Computed values

Al3Ni2 (P-3m1), Os replacing Ni (Os_Ni) by DFT (r2SCAN) -> Os Bader charge -4.71 e, local magnetic moment on Os 0 Bohr magnetons, relaxation volume 7.5 Å³, nearest Os–Al separation 2.46 Å, nearest Os–Ni separation 2.76 Å
titanium diboride (TiB2) (P6/mmm), Os diffusion via vacancies, on the Ti sublattice, in a pair with one Ti vacancy by DFT (r2SCAN) -> Bader atomic charge of osmium in the transition-state configuration 0.02 e, μ(Os) at the transition state 0.17 Bohr magnetons, relaxation volume ΔV_rel at the transition state 5.9 Å³, minimum Os-B distance at the transition state 2.03 Å, minimum Os-Ti distance at the transition state 2.38 Å